Within r²SCAN+rVV10, wurtzite CdTe (P63mc) is found to have a calculated density of 5.75 g/cc, an energy relative to the most stable decomposition products of -285 meV per atom and a cohesive energy per atom of 2.43 eV atom⁻¹. As measured, it has a density of 5.9 g/cm³ (wurtzite, 300 K). As measured, CdTe (F-43m) has a cohesive energy of 99 kcal/mol, or 2.15 eV per atom.
K<sub>2</sub>AgCu<sub>2</sub>SeS<sub>2</sub> (Cmcm) was studied in r²SCAN+rVV10, where its cell volume per atom equals 25.3 Å³/atom.
Mn<sub>4</sub>Sb<sub>2</sub>O<sub>9</sub> (P3c1) was studied in r²SCAN+U, where its ΔE<sub>f</sub> equals -1.87 eV atom⁻¹.
Within r2SCAN, the (301) surface of CuBO<sub>2</sub> (I-42d) (remark: may be polar) is found to have a γ<sub>surf</sub> of 0.59 J m⁻².
HgIn<sub>2</sub>Se<sub>4</sub> (Fd-3m) was studied in r²SCAN+rVV10, where its calculated density equals 6.67 g/cc, its energy relative to the most stable decomposition products equals 6 meV per atom and its cohesive energy per atom equals 2.98 eV atom⁻¹. In experiments on HgIn2Se4 (defect chalcopyrite, I-4), the density is 6.26 g/cm³ (298 K).
Within r2SCAN, BaCe<sub>2</sub>O<sub>4</sub> (Pnma) is found to have a cell volume per atom of 17.4 Å³/atom.
Be3B13N15 (R3m) was studied in r2SCAN, where its ε<sub>∞</sub> (r2SCAN) equals 4.53.
The (110) surface of InAlSb2 (I-42d) was studied in r2SCAN, where its ionization energy equals 4.93 eV.
Within r2SCAN, Rb2Y3BO4N2 (R-3m) is found to have a modulus of elasticity of 113 GPa.
Li<sub>4</sub>NH (I4<sub>1</sub>/a) (ion: Li, by: vacancy, directions: 3) was studied in HSE06 (on a learned potential's structures, which DFT didn't relax again where its forces were small, with any size correction from that potential's own relaxations, and in HSE06's lattice), where its HSE06 hybrid-functional 3D percolation barrier for lithium vacancy hopping equals 0.36 eV.
Within PBEsol, CsSr<sub>3</sub>Pd<sub>8</sub>Ge<sub>2</sub>As<sub>6</sub> (P4/mmm) is found to have a cell volume per atom of 20.8 Å³/atom.
Ba<sub>3</sub>Cd<sub>4</sub>O<sub>7</sub> (C2/m) was studied in r2SCAN, where its cell volume per atom equals 16.5 Å³/atom.
BaTm<sub>2</sub>Te<sub>4</sub> (Pnma) was studied in r²SCAN+rVV10, where its modulus of rigidity equals 25 GPa and its modulus of elasticity equals 63 GPa.
Within r2SCAN, Hf<sub>3</sub>Zn<sub>5</sub> (R-3m) is found to have a calculated density of 10.80 g/cc, an energy relative to the most stable decomposition products of 29 meV per atom, a cohesive energy per atom of 3.55 eV atom⁻¹ and an electronic density of states at the Fermi level N(E<sub>F</sub>) of 0.41 per eV per atom.
H<sub>i</sub> in BaTe<sub>4</sub> (P2<sub>1</sub>/c) was studied in r2SCAN, where its binding energy for single-H insertion equals -0.75 eV, its ΔV<sub>rel</sub>(H_i) equals 4.4 Å^3 and its M<sub>tot</sub>(host cell + one H atom) − M<sub>tot</sub>(host cell) equals 0.21 μ_B.
Within r2SCAN, Ti<sub>2</sub>Au (I4/mmm) is found to have an incompressibility of 147 GPa.